First-principles data

r2SCAN predicts that Ca2La3Ge3 (No. 193) has a density ρ of 5.05 g cm⁻³, a ΔE vs. competing phases of 0 meV per atom and a Fermi-level density of states of 0.11 per eV per atom.

r2SCAN predicts that the (001) MgRuRhIrGeSi surface (No. 62) has a r2SCAN energy change on adsorption of H2O without dissociation of -0.78 eV.

r2SCAN gives Zr36Ni11PbN12 (Pmm2) a density ρ of 7.27 g cm⁻³, a ΔE vs. competing phases of 17 meV per atom, an E_coh of 6.30 eV/atom and a Fermi-level density of states of 0.54 per eV per atom.

r2SCAN predicts that the (001) Sc2Ti5O13 surface (No. 63) has a H2O adsorption energy of -1.33 eV.

r2SCAN+rVV10 gives La2Th (No. 191) an E_form of 0.05 eV/atom.

r2SCAN predicts that SrAl2ThO6 (No. 123) has a bulk modulus K of 212 GPa.

r2SCAN predicts that Mg4GeS2 (No. 227) has a density ρ of 2.47 g cm⁻³, a ΔE vs. competing phases of 241 meV per atom and an E_coh of 3.24 eV/atom.

r2SCAN gives MgGeN2 (magnesium germanium nitride) (No. 122) an E_form of -0.71 eV/atom.

HSE06 gives SnO(SO4) (No. 62) a magnetic moment per atom of 0.00 μ_B/atom.

r2SCAN gives K7AgV8Te8O48 (No. 147) a density ρ of 4.07 g cm⁻³, a ΔE vs. competing phases of 55 meV per atom and an E_coh of 4.54 eV/atom.

r2SCAN predicts that Ir8Pd3Hg3CdGa3Al6 (No. 99) has a density ρ of 13.13 g cm⁻³, a ΔE vs. competing phases of 31 meV per atom, an E_coh of 4.92 eV/atom and a Fermi-level density of states of 0.19 per eV per atom.

r2SCAN+rVV10 gives AgGe3Te4 (No. 6) a density ρ of 6.75 g cm⁻³, a ΔE vs. competing phases of 27 meV per atom, an E_coh of 3.21 eV/atom and a Fermi-level density of states of 0.34 per eV per atom.

r2SCAN predicts that CaLaGaHfO6 (No. 7) has a mean atomic volume of 12.3 Å³ per atom.

r2SCAN gives TiPt2Al7 (No. 139) a mean atomic volume of 16.5 Å³ per atom.

r2SCAN+rVV10 with independent particles and HSE06's gap, where absorption reaches 1 per μm gives Mg3VS4 (No. 164) (gap: HSE06, wavelength: 589, thickness: 500) (remark: by direct transitions alone, 0.14 eV above the indirect gap) a photon energy at which the absorption coefficient reaches 1 μm⁻¹ of 2.80 eV.

HSE06 predicts that LaY2In3O9 (P63) has a calculated minimum direct energy gap of 3.86 eV, a density ρ of 6.17 g cm⁻³ and a ΔE vs. competing phases of 1 meV per atom.